Crystal  Space group  Theory  Remark  Result  experiment
Cu₂OsTaO₆  R3̄  r2SCANh  -  calculated Eg (direct) 0.54 eV; density 9.28 g/cm3  -
K₂SnI₆  I4/m  HSE  -  calculated Eg (direct) 1.45 eV; calculated Eg^SOC 1.20 eV  -
LuAl3C3  R-3  HSE  -  calculated Eg (direct) 2.12 eV; density 5.42 g/cm3; energy above the convex hull of competing phases 141 meV per atom  -
lanthanum disilicate (La₂Si₂O₇)  Pnma  HSE  -  calculated Eg (direct) 6.80 eV; density 4.59 g/cm3; energy above the convex hull of competing phases 10 meV per atom  La2Si2O7 (monoclinic, P21/c): density 4.85 g/cm³
Rb₂NaScBr₆  Fm3̄m  HSE  -  calculated Eg (direct) 4.52 eV  -
TiVI6  P42/m  r2SCAN+U+rVV10  -  calculated Eg (direct) 1.08 eV  -
antiperovskite Ca₃SnO  -  r²SCAN  -  calculated Eg (direct) 0.14 eV  -
SrVN₂  P4/nmm  r²SCAN  -  calculated Eg (direct) 0.46 eV; calculated Eg^SOC 0.31 eV  -
MgTiN₂  R3̄m  HSE  -  calculated Eg (direct) 2.56 eV  -
niobium oxyphosphate (NbPO₅)  C222₁  r2SCANh  -  calculated Eg (direct) 3.88 eV; density 4.38 g/cm3; energy above the convex hull of competing phases 253 meV per atom  -
theta-Al2O3  C2/m  HSE  -  calculated Eg (direct) 6.88 eV  Al2O3 (α (corundum), R-3c): band gap 9.0 eV (approximate value)
Rb3NiO2  P41212  HSE  -  calculated Eg (direct) 2.77 eV  -
Fe₃GaO₆  R3̄  r2SCAN+U  -  calculated Eg (direct) 2.47 eV  -
Na₄CdOF₄  P4₂/m  HSE  -  calculated Eg (direct) 4.07 eV; calculated Eg^SOC 3.41 eV  -
Fr2Nd2MgCdPo6  P3m1  HSE  4f levels left out  calculated Eg (direct) 1.14 eV  -
strontium oxide (SrO)  P4/nmm  r2SCANh  -  calculated Eg (direct) 4.78 eV; density 5.19 g/cm3; energy above the convex hull of competing phases 292 meV per atom  SrO (NaCl structure, Fm-3m): smallest direct gap 5.79 eV (2 K, at X); SrO (rock salt, Fm-3m): density 4.99 g/cm³ (300 K, X-ray density)
ScHfC₂N₅  P1̄  HSE06+D3  -  calculated Eg (direct) 2.89 eV; density 5.78 g/cm3  -
Cs₄NaPbNS₃  P1̄  r²SCAN  -  calculated Eg (direct) 0.43 eV  -
AgInO(AsO4)  P-1  HSE06+D3  -  calculated Eg (direct) 2.27 eV; density 6.11 g/cm3  -
TlPb₂BiO₄  Pmn2₁  HSE  -  calculated Eg (direct) 2.90 eV  -
Ga₂SeS  R3m  HSE  -  calculated Eg (direct) 2.22 eV  -
Bi₂Sb₂TeSe₅  P2₁/m  HSE  -  calculated Eg (direct) 1.07 eV  -
manganese diselenide (MnSe₂)  Pnnm  HSE  -  calculated Eg (direct) 0.66 eV  -
Sc₂O₂Te  P6₃/mmc  HSE  -  calculated Eg (direct) 1.04 eV  -
calcium ferrite-type CaAl₂O₄  Pnma  r²SCAN  -  calculated Eg (direct) 5.47 eV  -
YScZrO5  P-1  r²SCAN  -  calculated Eg (direct) 4.58 eV  -
Ba₂(AsO₄)F  P2₁/c  r2SCAN+rVV10  -  calculated Eg (direct) 5.01 eV  -
iron dioxide (FeO₂)  I4̄2d  HSE  -  calculated Eg (direct) 1.72 eV  -
magnesium fluorosulfate (MgS₂O₆F₂)  P3̄  HSE  -  calculated Eg (direct) 8.69 eV  -
Lu₂MgTaO₅N  Pc  r2SCANh  -  calculated Eg (direct) 4.93 eV; calculated Eg^SOC 4.90 eV; density 9.30 g/cm3; energy above the convex hull of competing phases 64 meV per atom  -
AlTaWO7  P21/c  r2SCAN+rVV10  -  calculated Eg (direct) 2.79 eV  -
CdFeInTiO6  Pmn21  r2SCAN+U  -  calculated Eg (direct) 0.45 eV  -